First-principles data

## CuPt-ordered InGaAs2 (space group R3m)
LDA results
bulk elastic modulus: 64 GPa

## AuCu3-type Bi3La
PBEsol results
bulk elastic modulus: 59 GPa

## CoNi4Si10 (space group Immm)
PET-OMat-S (machine-learned potential) results
bulk elastic modulus: 144 GPa

## LaTiO2S (space group P4/mmm)
SevenNet-0 (machine-learned potential) results
bulk elastic modulus: 143 GPa